First-principles data

The reaction O-AlMe2* → O-Al(CH2)* + CH4 (hydrogen transfer between ligands; following O-H* + AlMe3 → O-AlMe2* + CH4; the grafted Al is bonded to one O and one OH of the surface) on SiO2(101) surface (α-cristobalite) bearing 4.9 OH/nm² as single silanols (cell cross-section 1.63 nm² parallel to the surface) was studied in transition-state theory on ωB97M-V//r²SCAN+rVV10 (remark: not checked against measurements; a lower path may exist), where its log k (base 10, s⁻¹), 100 °C equals -31.7, its log k (base 10, s⁻¹), 200 °C equals -22.2, its log k (base 10, s⁻¹), 300 °C equals -16.0 and its log k (base 10, s⁻¹), 400 °C equals -11.7. Within transition-state theory on RPBE//r²SCAN+rVV10, the reaction Cl* + H* → HCl(g) (recombinative desorption) with one atom from each of two neighbouring top atoms that aren't dimerised (SiH-Cl and SiH-H) on otherwise H-covered Si(001)-2×1, strained by +3.0% in its plane (2.51 nm² cell) (remark: r2SCAN+rVV10 missed its lab check on barriers; a lower path may exist) is found to have a log k (base 10, s⁻¹), 400 °C of -2.3, a log k (base 10, s⁻¹), 600 °C of 1.2, a log k (base 10, s⁻¹), 800 °C of 3.4 and a log k (base 10, s⁻¹), 1000 °C of 4.9. Within transition-state theory on RPBE//r²SCAN+rVV10, the etch step (*Si)2(*SiH)GeF + HF(g) + H2O(g) → (*Si)(*SiH)GeF2 + *SiH + H2O(g) (HF breaking the Ge-Si back bond, with H2O as the proton's relay) on Si0.5Ge0.5(100)-(2×1), with one H on each dimer atom (at a site where one Ge atom starts bonded to F at 1.76, Si at 2.40, Si at 2.41, Si at 2.45 Å, 1.22 nm² cell) (remark: r2SCAN+rVV10 missed its lab check on barriers; one random arrangement of the alloy; other bonds change too) is found to have a log10 of the rate constant (s⁻¹) from the adsorbed state at 25 °C of -19.2 and a log10 of the rate constant (s⁻¹) from the adsorbed state at 250 °C of -6.0.